the aqueous conversion of [In(H3SiO4)2(H2O)5]⁺ (pentagonal bipyramidal, singlet, ligand bound by 2 O, protonated at O ×6) to [In(H3SiO4)2(H2O)4]⁺ (octahedral, singlet, ligand bound by 2 O, protonated at O ×6) (balanced by liquid water; ligand, in any protonation state: silicate) was studied in PBE0-D3(BJ)/SMD//B3LYP-D4 with no outer waters (remark: not checked against measurements), where its standard-state Gibbs free energy change (25 °C) equals -27.5 kJ mol⁻¹.